DFT results

| crystal | case | functional | remark | acceptor ionization energy (−1/0) [eV] | (−1/0) thermodynamic transition level below the conduction band edge [eV] |
|---|---|---|---|---|---|
| zinc blende GaAs | point defect Rh_Ga, N↑ − N↓ equivalent to 2 μB at q = 0 and 3 μB at q = -1 | DD-r²SCAN | the spin is unsure | 0.68 | 0.67 |